K$_{18}$Ni$_{10}$Sn$_{11}$O$_{40}$ [P1], neutral Sn vacancy (VSn), Sn-rich chemical potentials | r2SCAN+U | formation energy: 1.33 eV